DFT results

r2SCAN run on AlGa3InP5 in R3m, #160, neutral vacant P site (Va(P)) (site 3 of 5), cell size N_atoms = 40 (remark: doubtful) finished: net spin moment of the cell = 1 μB
PBEsol run on AlScO3 in R32, #155, Mg substitutional on Al (Mg(Al)), dopant: Mg, 25% (remark: doubtful) finished: net spin moment of the cell = 1 μB
r2SCAN+rVV10 run on Mo3WSe3Te5 in P3m1, #156, neutral Mo-on-Se antisite (Mo(Se)) (site 2 of 3), cell size N_atoms = 36 finished: net spin moment of the cell = 1.977 μB, largest spin moment on one atom = 1.595 μB
PBEsol run on FeNiSb in R3m, #160, Au substitutional on Ni (Au(Ni)), on 1 of 8 sublattice sites (remark: doubtful) finished: net spin moment of the cell = 0.088 μB, largest spin moment on one atom = 2.967 μB
r2SCAN+D3(BJ)-ATM run on tetragonal LaOCl in P4/nmm, S substituting for Cl, 1 in 16 finished: net spin moment of the cell = 1 μB, largest spin moment on one atom = 0.667 μB
LAK run on AlB5N6 in R3, #146, Si substitutional on N (Si(N)) (site 1 of 4), on 1 of 24 sublattice sites finished: net spin moment of the cell = 1 μB, largest spin moment on one atom = 0.258 μB
PBE run on K5Cl3Br2 in C2/m, #12, neutral vacant Br site (Va(Br)), cell size N_atoms = 30 finished: net spin moment of the cell = 1.001 μB, largest spin moment on one atom = 0.010 μB
LDA run on Pd3PtZr4Si4 in Pm, #6, vanadium substitutional on Zr (site 2 of 4), on 1 of 8 sublattice sites (remark: doubtful: the moment doesn't fit the electron count, so bands are partly filled on this k-mesh) finished: net spin moment of the cell = 0.724 μB, largest spin moment on one atom = 0.858 μB
PBEsol run on GeSi5N8 in I-4, Al substituting for Si (site 1 of 2), 1 in 10 finished: net spin moment of the cell = 0.999 μB, largest spin moment on one atom = 0.080 μB
PBEsol run on corundum-type In2O3 in R-3c, #167, Cd substitutional on In (Cd(In)), dopant: Cd, 12.5% finished: net spin moment of the cell = 1 μB, largest spin moment on one atom = 0.149 μB
LAK run on AlSb, neutral vacant Sb site (Va(Sb)), cell size N_atoms = 32 (remark: doubtful) finished: net spin moment of the cell = 1 μB
TPSS run on ZnMgF4 in Cmmm, #65, neutral vacant F site (Va(F)) (next to 2 Mg and 1 Zn), 24-atom supercell at -2% (001) epitaxial strain, {001} in tetragonal indexing (remark: doubtful) finished: net spin moment of the cell = 1 μB
r2SCAN run on Al3GaAs2SbP in Pm, #6, neutral As interstitial (As(i)), cell size N_atoms = 32 (remark: doubtful) finished: net spin moment of the cell = 0.333 μB, largest spin moment on one atom = 0.093 μB
r2SCAN+rVV10 run on ZrHfGe2O8 in I-4, #82, neutral vacant Ge site (Va(Ge)) (site 1 of 2), cell size N_atoms = 24 finished: net spin moment of the cell = 4 μB, largest spin moment on one atom = 0.761 μB
PBEsol run on MnSeO4 in Cmcm, #63, neutral Mn-on-Se antisite (Mn(Se)), cell size N_atoms = 36 (remark: not the ground state) finished: net spin moment of the cell = 31 μB, largest spin moment on one atom = 3.838 μB
LDA run on Al4ZnCdO8 in Cm, #8, neutral vacant Al site (Va(Al)) (site 2 of 4), cell size N_atoms = 28 finished: net spin moment of the cell = 3 μB, largest spin moment on one atom = 0.407 μB
WC run on Mg3CdS4 in R3m, In substituting for Cd, under -1.5% of biaxial strain in the (111) plane, 1 in 4 (remark: doubtful) finished: net spin moment of the cell = 0.926 μB
revPBE+D3 run on GaAl2P3 in P3m1, #156, Pb substitutional on Al (Pb(Al)) (site 2 of 2), on 1 of 8 sublattice sites (remark: doubtful: the moment doesn't fit the electron count, so bands are partly filled on this k-mesh) finished: net spin moment of the cell = 0.555 μB, largest spin moment on one atom = 0.095 μB
PBEsol run on GeSi2N4 in P2_1/m, #11, neutral vacant Ge site (Va(Ge)), cell size N_atoms = 28 (remark: doubtful: the moment doesn't fit the electron count, so bands are partly filled on this k-mesh) finished: net spin moment of the cell = 3.751 μB, largest spin moment on one atom = 0.357 μB
rVV10 run on BP in R3m, #160, O substitutional on P (O(P)), on 1 of 25 sublattice sites (remark: doubtful: the moment doesn't fit the electron count, so bands are partly filled on this k-mesh) finished: net spin moment of the cell = 0.751 μB, largest spin moment on one atom = 0.020 μB
r2SCAN run on Al2InBP4 in P3m1, #156, neutral vacant Al site (Va(Al)) (site 1 of 2), cell size N_atoms = 32 (remark: doubtful: the moment doesn't fit the electron count, so bands are partly filled on this k-mesh) finished: net spin moment of the cell = 0.775 μB, largest spin moment on one atom = 0.058 μB
PBE+U run on CoCuLi4O4 in P2/m, #10, neutral Co-on-Cu antisite (Co(Cu)), cell size N_atoms = 40 (remark: doubtful) finished: net spin moment of the cell = 8 μB
B3LYP run on ScSbSeTe2 in Cm, #8, Pb substitutional on Sc (Pb(Sc)) (9-fold site), on 1 of 6 sublattice sites (remark: doubtful) finished: net spin moment of the cell = 1 μB
optB88-vdW run on ZrZnI6 in R3, #146, neutral I interstitial (I(i)), cell size N_atoms = 32 finished: net spin moment of the cell = 1 μB, largest spin moment on one atom = 0.366 μB
PBE run on MoWSSe3 in P3m1, #156, neutral W-on-Se antisite (W(Se)) (site 2 of 3), cell size N_atoms = 24 finished: net spin moment of the cell = 2 μB, largest spin moment on one atom = 1.662 μB
r2SCAN+D3(BJ) run on AgNO2 in Imm2, #44, S substitutional on N (S(N)), on 1 of 8 sublattice sites finished: net spin moment of the cell = 1 μB, largest spin moment on one atom = 0.136 μB
PW91 run on CaCsH3 in R-3m, #166, neutral vacant Ca site (Va(Ca)), -1% biaxial strain in the (111) plane of the ordered structure, 45-atom supercell finished: net spin moment of the cell = 2 μB, largest spin moment on one atom = 0.183 μB
PBE run on ZnCdO2 in P3m1, #156, N substitutional on O (N(O)) (next to 3 Cd and 1 Zn), doped with 12.5% nitrogen, biaxially strained by -2.4% in the ordered crystal's own (0001) plane (remark: doubtful) finished: net spin moment of the cell = 1.031 μB, largest spin moment on one atom = 0.665 μB
HSE06+D3(BJ) run on CaZn3O4 in R3m, F substituting for O (site 2 of 4), 25% F (remark: doubtful) finished: net spin moment of the cell = 0.360 μB, largest spin moment on one atom = 0.042 μB
r2SCAN run on SiGe5N8 in Pm, #6, neutral vacant N site (Va(N)) (site 5 of 8), cell size N_atoms = 28 (remark: doubtful) finished: net spin moment of the cell = 0.499 μB, largest spin moment on one atom = 0.077 μB
PBEsol run on Sc3AlN4 in R-3m, neutral Al vacancy, 32-atom cell (remark: doubtful: the moment doesn't fit the electron count, so bands are partly filled on this k-mesh) finished: net spin moment of the cell = 0.839 μB, largest spin moment on one atom = 0.097 μB
PBEsol+D3(BJ) run on Bi4Se3Te3 in Cm, #8, Ge substitutional on Bi (Ge(Bi)) (site 3 of 4), on 1 of 12 sublattice sites (remark: doubtful: the moment doesn't fit the electron count, so bands are partly filled on this k-mesh) finished: net spin moment of the cell = 0.554 μB, largest spin moment on one atom = 0.054 μB